Simulation summary

clean Ru(0001) surface, reaction CHO2* → H* + CO2 at a full inhibitor layer of HCOOH (bound by HCOOH → CHO2* + ½ H2; 7.6 per nm²), 1.57 nm² supercell / r²SCAN+rVV10 (remark: this method missed its lab check on layers' densities and losses) / ΔEr (products adsorbed on the surface): 0.91 eV / reaction energy to the separated products: 1.15 eV / byproduct desorption energy, E_des: 0.24 eV